First-principles data

With DFT (r2SCAN), we obtain for CuZn$_2$Ga (P4/mmm) a bare plasma frequency ω$_{pl}$ of 8.85 eV, an RMS Fermi velocity of 12.6 ×10⁵ m/s, a λ × ρ$_0$ of 8.33 ×10⁻¹⁶ Ω m², a min. plasma freq. of 6.88 eV, a maximum plasma frequency of 9.68 eV and a ρλ product along the best axis of 7.03 ×10⁻¹⁶ Ω m².

With DFT (r2SCAN), we obtain for NbMnB$_4$ (P6/mmm) a bare plasma frequency ω$_{pl}$ of 5.72 eV, an RMS Fermi velocity of 6.23 ×10⁵ m/s, a λ × ρ$_0$ of 9.75 ×10⁻¹⁶ Ω m², a min. plasma freq. of 5.47 eV, a maximum plasma frequency of 5.84 eV and a ρλ product along the best axis of 9.32 ×10⁻¹⁶ Ω m².

With DFT (r2SCAN), we obtain for Cu$_3$Zn$_2$Ga (Cmmm) a bare plasma frequency ω$_{pl}$ of 8.37 eV, an RMS Fermi velocity of 12.8 ×10⁵ m/s, a λ × ρ$_0$ of 9.37 ×10⁻¹⁶ Ω m², a min. plasma freq. of 8.03 eV, a maximum plasma frequency of 8.75 eV and a ρλ product along the best axis of 8.66 ×10⁻¹⁶ Ω m².

Calculations on SmIrIn (P$\bar{6}$2m) with DFT (r2SCAN) yield a bare plasma frequency ω$_{pl}$ of 3.21 eV, an RMS Fermi velocity of 3.53 ×10⁵ m/s, a λ × ρ$_0$ of 18.5 ×10⁻¹⁶ Ω m², a min. plasma freq. of 2.62 eV, a maximum plasma frequency of 4.14 eV and a ρλ product along the best axis of 11.2 ×10⁻¹⁶ Ω m².